Simulation summary

LDA predicts that monoclinic Pb4 Se5 Sr2 Te1 (C2/m, #12) (remark: doubtful: it includes the strain energy of another functional's geometry) has a formation energy of -1.00 eV/atom.
PBEsol gives monoclinic Ag3 Al2 Cu3 Ni2 (Pm, #6) a formation energy of 0.07 eV/atom.
HSE06+D3(BJ) predicts that monoclinic ordered Sn$_{0.6}$Ge$_{0.4}$Se$_{2}$ (C2/m, #12) (remark: doubtful: it includes the strain energy of another functional's geometry) has a formation energy of -0.32 eV/atom.
LDA predicts that tetragonal Pd2 Y1 Zn4 (P4$_{2}$/mnm, #136) (remark: doubtful: it includes the strain energy of another functional's geometry) has a formation energy of -0.53 eV/atom.
LDA gives Ba4CaTa3O12 (Im-3m) (remark: doubtful: it includes the strain energy of another functional's geometry) a formation energy of -3.37 eV/atom.
mBEEF gives monoclinic Hf4 N1 O1 (P2$_{1}$/c, #14) (remark: doubtful: it includes the strain energy of another functional's geometry) a formation energy of -1.56 eV/atom.
r2SCAN+SOC gives MgScHf (P4/nmm) (remark: doubtful: it includes the strain energy of another functional's geometry) a formation energy of -0.03 eV/atom.
PBEsol predicts that monoclinic Ca1 Ge2 Zn3 (C2/m, #12) has a formation energy of -0.25 eV/atom.
HSE06 gives monoclinic Cu1 In1 S1 Se1 (Cc, #9) a formation energy of -0.62 eV/atom.
PBEsol gives monoclinic Co4 Mn2 Pd2 Pt1 (C2/m, #12) a formation energy of 0.06 eV/atom.
PBEsol gives orthorhombic Ag2 Au2 K4 S3 Se1 (Imm2, #44) a formation energy of -0.65 eV/atom.
HSE06 gives rhombohedral Pd3 Sc2 Sn2 (R3m, #160) (remark: doubtful: it includes the strain energy of another functional's geometry) a formation energy of -1.03 eV/atom.
PET-OMAD-S (machine-learned potential) predicts that Nb3Si2 (P4/mbm) has a formation energy of -0.72 eV/atom.
HSE06 gives Ta2Ti5WMo4 (I4/mmm) a formation energy of -0.01 eV/atom.
r²SCAN gives SrIr2Si2 (P4/nmm) a formation energy of -0.88 eV/atom.
PBEsol gives orthorhombic Al2 Ca3 Si2 (Immm, #71) a formation energy of -0.44 eV/atom.
SevenNet-l3i5 (machine-learned potential) predicts that BaSrBi4O12 (C2/m) has a formation energy of -1.37 eV/atom.
optB86b-vdW predicts that Sn2Te2Se (R-3m) (remark: doubtful: it includes the strain energy of another functional's geometry) has a formation energy of -0.29 eV/atom.
PET-MAD-S 1.6 (machine-learned potential) gives monoclinic ordered Sn$_{0.1}$Ge$_{0.1}$Si$_{0.8}$ (Cm, #8) a formation energy of 0.05 eV/atom.
MACE-MPA-0 (machine-learned potential) gives Mg7Zn2Al2 (C2/m) a formation energy of -0.01 eV/atom.
LDA gives monoclinic S2 Se2 Sn1 V1 (Pm, #6) (remark: doubtful: it includes the strain energy of another functional's geometry) a formation energy of -0.51 eV/atom.
optPBE-vdW predicts that RbCdSbBr6 (P312) has a formation energy of -1.24 eV/atom.
LDA predicts that monoclinic Ba1 Ga1 Li1 P2 (C2/m, #12) (remark: doubtful: it includes the strain energy of another functional's geometry) has a formation energy of -0.81 eV/atom.
HSE06 predicts that orthorhombic In1 Sn4 Sr1 (Immm, #71) (remark: doubtful: it includes the strain energy of another functional's geometry) has a formation energy of -0.24 eV/atom.